Simulation summary

Cu3Al (space group Imm2), on the lattice of Ag3Al
functional: GGA-PBEsol
remark: without LO-TO splitting
highest Γ-point phonon frequency: 140 cm⁻¹

ordered ZnSe₀.₆S₀.₂Te₀.₂ (space group Cm, #8), biaxially strained by +2% in the (001) plane
functional: DFT-LDA
strain energy: 4.936 meV/atom
mean in-plane stress σ_∥ (positive = tensile): 1.759 GPa

Au1 Cu1 In1 Pd1 (space group Pmmm, #47)
functional: MS-B86bl
V/N: 15.8 A^3/atom

CsAuC2 (space group P4/mmm)
functional: r²SCAN
E_f: 0.05 eV atom⁻¹

ordered Cd₀.₅Hg₀.₅S₀.₇₅Te₀.₂₅ (space group Pc, #7)
functional: TM
average electron effective mass: 0.05 m_e

Pb1 S1 Se1 Sr1 (space group P4/mmm, #123)
functional: PET-MAD-S 1.6 (machine-learned potential)
E_f: -1.57 eV atom⁻¹

As2 B5 N3 (space group Amm2, #38)
functional: GGA-PBEsol
E_f: -0.33 eV atom⁻¹

ordered AlSb₀.₅As₀.₅ (space group P-4m2, #115), 3/3 superlattice
functional: r²SCAN
E_f: -0.42 eV atom⁻¹

Ba4BiSbO8 (space group Cmmm)
functional: rev-vdW-DF2
average electron effective mass: 0.51 m_e

C1 Ge1 (space group P4₂/mnm, #136)
functional: MS-PBEl
V/N: 12.6 A^3/atom

O4 Pb2 Sn1 (space group P1, #1), biaxially strained by +4.5% in the (001) plane
functional: r²SCAN+rVV10
longest Pb–X distance (X = first-shell neighbor): 2.280 Å
strain perpendicular to the (001) plane: -4.156 %

ordered Ge₀.₇₅Si₀.₂₅ (space group P-4m2, #115)
functional: PBEsol on HSE06 bands + SOC
μ_e in the basal plane at 300 K: 14490 cm2/V·s
measured: Ge0.75Si0.25 (alloy, Fd-3m): electron mobility = 370 cm²/(V s) (2.9e+16 carriers per cm³)

periclase (MgO)
functional: LC-ωPBE
computed minimum direct band gap: 12.32 eV
measured: band gap = 7.8 eV (direct)

VTiWSi6 (space group P2)
functional: r²SCAN
average distance from the V site to its 10 nearest neighbors: 2.607 Å

Br1 O3 Rb1 (space group R3m, #160)
functional: LAK
V/N: 17.7 A^3/atom

NaAgCaPbCl6 (space group R3)
functional: HSE
remark: doubtful: it includes the strain energy of another functional's geometry
mixing energy relative to Na₂CaPbCl₆ and Ag₂CaPbCl₆ in the R3 structure: 0.449 meV/atom

β-WB (space group Cmcm, #63), +0.5% [001] uniaxial strain
functional: PET-MAD-S 1.6 (machine-learned potential)
remark: without LO-TO splitting
highest Γ-point phonon frequency: 644 cm⁻¹

Al1 Na1 S2 (space group I-4m2, #119)
functional: r²SCAN
hole effective mass m_h* harmonically averaged over directions: 0.985 m_e

N2 O1 Ti2 (space group I4/mmm, #139)
functional: TM
E_f: -1.93 eV atom⁻¹

RhAuAg4 (space group Pmmm)
functional: GGA-PBEsol
E_f: 0.11 eV atom⁻¹

Ag2 Cr1 S4 Ti1 (space group P2/m, #10), lattice parameters set to Na₂TiCrS₄ values
functional: GGA-PBEsol
net magnetic moment μ: 0.29 μ_B/atom

Mg2ScAg (space group P4mm)
functional: SCAN+rVV10
average DOS within approximately ±0.2 eV of the Fermi level: 0.491 states/eV per atom
mean Fermi speed: 5.439 10⁵ m/s

Al1 Pd3 (space group I4/mcm, #140)
functional: r²SCAN+SOC
E_f: -0.64 eV atom⁻¹

Ge1 Si1 Sn1 (space group P3m1, #156), biaxially strained by +1% in the (0001) plane
functional: HSE
remark: without LO-TO splitting
highest Γ-point phonon frequency: 461 cm⁻¹

Al1 Ca1 Ga1 In2 (space group I-4m2, #119)
functional: PET-OMAD-S (machine-learned potential)
E_f: -0.20 eV atom⁻¹

ordered In₀.₅Ga₀.₅At₃ (space group C2, #5)
functional: vdW-DF-cx
hole effective mass m_h* harmonically averaged over directions: 0.916 m_e

Ru1 Ta3 (space group P4/mmm, #123)
functional: GGA-PBEsol
elastic Debye temperature θ_D: 320.8 K

Ag2HgBr2I2 (space group P1), +1.5% biaxial strain in the (010) plane, other dimensions held
functional: GFN1-xTB (tight binding)
strain energy: 1.335 meV/atom
mean in-plane stress σ_∥ (positive = tensile): 0.376 GPa

ordered K₃AgI₀.₅Br₁.₅ (space group C2, #5)
functional: r²SCAN
V/N: 39.3 A^3/atom

C3 Ge5 (space group I-42m, #121)
functional: GFN1-xTB (tight binding)
remark: without LO-TO splitting
highest Γ-point phonon frequency: 539 cm⁻¹

wurtz-stannite MgCu₂SiS₄
functional: GGA-PBEsol
static dielectric constant κ: 8.9

Ba2 Ca1 Cd1 Se4 (space group P2/m, #10)
functional: AM05
average electron effective mass: 0.18 m_e